Computed values

We ran HSE06+D3(BJ) on a two-dimensional structure of Zr2TiS4Se2 (space group Cm) (layer number N = 1) and found that its calculated energy gap is 1.2 eV.
When Ba2CaF6 (space group Immm) is calculated with r²SCAN-L, the calculated energy gap is 6.8 eV.